[PBEsol] rutile titanium dioxide (space group P4₂/mnm, #136), -2.4% equibiaxial strain in (100): computed bandgap = 2.0 eV; vs observed: unstrained TiO2 (rutile, P42/mnm): band gap = 3.0 eV (direct)